Computed values

O vacancy near the amorphous Al$_{2}$O$_{3}$/amorphous InGaZn$_{4}$O$_{7}$ interface, distance to interface 2 = 3.8 Å, in a-InGaZn$_{4}$O$_{7}$, nearest neighbors 1 × Ga, 1 × In, 1 × Zn by HSE (remark: one site in one model; the glass itself may hold the carrier; the defect moves or rebonds away from this site; a nearby site is lower; a lower state of another sort isn't counted; not converged with the cell's size; a lower structure may be missing; this method missed its lab check) → transition level above valence band of amorphous InGaZn4O7 (+2/0) 1.76 eV, transition level below conduction band of amorphous InGaZn4O7 (+2/0) 0.71 eV, transition level above valence band of amorphous Al2O3 (+2/0) 1.97 eV, transition level below conduction band of amorphous Al2O3 (+2/0) 3.47 eV
extra H atom at an interstitial site near the amorphous HfO$_{2}$/amorphous InGaZn$_{4}$O$_{7}$ interface, site in a-HfO$_{2}$ at 2.7 Å from interface no. 1, bound to 1 O in the +1 state and to 1 Ga plus 1 Zn in the -1 state by HSE (remark: one site in one model; a metastable level; its depth differs with its charge; this method missed its lab check) → transition level above valence band of amorphous InGaZn4O7 (0/-1) 1.26 eV, transition level below conduction band of amorphous InGaZn4O7 (0/-1) 1.21 eV, transition level above valence band of amorphous HfO2 (0/-1) 1.05 eV, transition level below conduction band of amorphous HfO2 (0/-1) 4.51 eV